DFT results

We ran HSE06 on a free-standing 2D crystal of Sn3GeC4 (remark: doubtful: it includes the strain energy of another functional's geometry) and found that its energy of mixing from GeC and SnC as such sheets is 36.87 meV/atom.